## Nb3Al (Pm-3n), free-standing 0.86 nm diameter [110] nanowire, 24 atoms per repeat, as Al6Nb18
DFT (r2SCAN) results
remark: this method missed its lab check on elements' work functions; magnetic here, unlike the bulk, perhaps spuriously
work function Φ: 3.41 eV

## MoO3(ads) on Mo(111), 1.2 nm² cell
rev-vdW-DF2 results
remark: at best metastable in rev-vdW-DF2
surface work function at 5.0 adsorbates/nm²: 5.95 eV
mean Bader charge per adsorbate at 5.0 per nm²: -1.29 e

## an adlayer of atomic F on Al/Cu-terminated θ-CuAl2(101), 1.41 nm² cell
rev-vdW-DF2 results
surface work function at 0.7 adsorbates/nm²: 4.80 eV
mean Bader charge per adsorbate at 0.7 per nm²: -0.89 e

## PtAl (P213), free-standing 1.22 nm thick (100) film, 10 atomic layers, both faces Al/Pt-terminated and cut 0.92 Å above the next Al/Pt layer, with 4.2 F atoms/nm² adsorbed in an ordered layer on the top face
RPBE on rescaled r2SCAN geometries results
remark: this method missed its lab check on elements' work functions
average work function of the top and bottom surfaces: 5.43 eV

## ScAl (Pm-3m), free-standing (110) nanofilm (thickness 3.1 nm), 13 atomic layers
PBEsol on rescaled r2SCAN geometries results
remark: this method missed its lab check on elements' work functions
work function Φ: 3.68 eV

## adlayer of RuCp on Al/Ru-terminated RuAl(110), 1.77 nm² cell
rev-vdW-DF2 results
surface work function at 2.3 adsorbates/nm²: 3.99 eV
mean Bader charge per adsorbate at 2.3 per nm²: -0.40 e
surface work function at 2.8 adsorbates/nm²: 3.81 eV
mean Bader charge per adsorbate at 2.8 per nm²: -0.33 e
surface work function at 3.4 adsorbates/nm²: 3.66 eV
mean Bader charge per adsorbate at 3.4 per nm²: -0.28 e

## S-covered ZrN(100) at a coverage of 9.5 S atoms/nm², starting from the clean surface, 0.84 nm² cell
r2SCAN+rVV10 results
remark: a rebuilt layer, which a real surface needn't reach; the slab may be too thin
WF: 6.33 eV
work function change upon surface modification: 4.04 eV

## initially clean Ag(111) after adsorption of 13.9 S atoms per nm², 0.86 nm² cell
rev-vdW-DF2//r2SCAN+rVV10 results
remark: a rebuilt layer, which a real surface needn't reach; r2SCAN+rVV10 missed its lab check on level shifts
WF: 5.40 eV
work function change upon surface modification: 0.67 eV

## dimolybdenum nitride (I41/amd), free-standing (100) nanofilm (thickness 0.85 nm), 4 atomic layers
RPBE on rescaled r2SCAN geometries results
remark: this method missed its lab check on elements' work functions
work function Φ: 3.83 eV